First-principles data

1. elementary step TaNBr<sub>4</sub>* → TaNBr<sub>3</sub>* + Br* on the N-terminated (10-11) surface of ε-phase TaN: rev-vdW-DF2 length of the breaking Ta-Br bond in the transition state 3.39 Å, rigid-slab imaginary frequency at the first-order saddle point, given as a positive number 43 cm⁻¹, Q<sub>ads</sub>^TS (Bader, net) -1.66 e, zero-point energy contribution to the forward activation barrier -0.01 eV
2. the reaction Rh(C2H4)2Cp(g) + 2 Al(C2H5)3(g) → RhAl(s) + Al(C2H5)2Cp(g) + 5 C2H4(g) + C2H6(g) + H2(g): r2SCAN+rVV10//rev-vdW-DF2 (remark: this method missed its lab check, putting depositions too far uphill) E<sub>elec</sub>(products) − E<sub>elec</sub>(reactants) -0.04 eV, Gibbs free energy of reaction at 200 °C and 1 bar partial pressure of each gas -3.61 eV, Gibbs free energy of reaction at 300 °C and 1 bar partial pressure of each gas -4.27 eV, Gibbs free energy of reaction at 400 °C and 1 bar partial pressure of each gas -4.91 eV